DFT results

Bi2Pd (I4/mmm) was studied in r²SCAN+rVV10, where its density of states within about 0.2 eV of the Fermi level equals 0.417 states/eV per atom, its mean Fermi velocity equals 8.827 10⁵ m/s, its shear modulus (Hill average) equals 16.45 GPa, its Young's modulus (Hill average) equals 45.24 GPa, its elastic constant C11 equals 96.52 GPa and its elastic constant C12 equals 59.79 GPa. Within GGA-PBE, ZrNbCN (R3m) (-1% biaxial strain in the (0001) plane) is found to have a density of states within about 0.2 eV of the Fermi level of 0.334 states/eV per atom, a mean Fermi velocity of 6.629 10⁵ m/s, an energy relative to the unstrained cell of 4.021 meV/atom and a mean in-plane stress, positive in tension of -5.434 GPa. Within GGA-PBE, LaCu5 (P6/mmm) (on the lattice of LaCo5) is found to have a density of states within about 0.2 eV of the Fermi level of 0.620 states/eV per atom. Within GGA-PBEsol, K2OsCl5Br (I4mm) is found to have a density of states within about 0.2 eV of the Fermi level of 0.610 states/eV per atom, a spin polarisation near the Fermi level of -99.79 % and a largest spin moment on one atom of 1.438 μB. CePdGa6 (P4/mmm) was studied in GGA-PBEsol (remark: doubtful: the average over energy may be far from the value at the Fermi level itself, and can even change the other way), where its density of states within about 0.2 eV of the Fermi level equals 0.859 states/eV per atom. Within GGA-PBE, Ga4N3P (P3m1) (-4.5% biaxial strain in the (10-10) plane) is found to have a density of states within about 0.2 eV of the Fermi level of 0.046 states/eV per atom, an energy relative to the unstrained cell of 50.36 meV/atom and a mean in-plane stress, positive in tension of -13.53 GPa. AgCuAu2Sn2 (Immm) (+1.5% uniaxial strain along [001], other dimensions held) was studied in PBE+rVV10L, where its density of states within about 0.2 eV of the Fermi level equals 0.365 states/eV per atom. cobalt(II) selenide (CoSe) (P63/mmc) (on the lattice of TiSe) was studied in revPBE, where its density of states within about 0.2 eV of the Fermi level equals 1.873 states/eV per atom, its mean Fermi velocity equals 1.548 10⁵ m/s, its spin polarisation near the Fermi level equals -40.24 % and its largest spin moment on one atom equals 1.374 μB. SrHfZn2 (P4/mmm) (+2% uniaxial strain along [001]) was studied in GGA-PBEsol, where its density of states within about 0.2 eV of the Fermi level equals 0.586 states/eV per atom, its energy relative to the unstrained cell equals 0.825 meV/atom and its uniaxial stress, positive in tension equals 1.150 GPa. Within RPBE, Sr2RuSnO6 (C2/m) is found to have a density of states within about 0.2 eV of the Fermi level of 0.508 states/eV per atom, a spin polarisation near the Fermi level of -99.94 % and a largest spin moment on one atom of 1.407 μB. ordered Hf0.25Zr0.25Ti0.5N (Cmmm) was studied in PW91, where its density of states within about 0.2 eV of the Fermi level equals 0.436 states/eV per atom. Within r²SCAN, Si2CGe (R3m) is found to have a density of states within about 0.2 eV of the Fermi level of 0.065 states/eV per atom.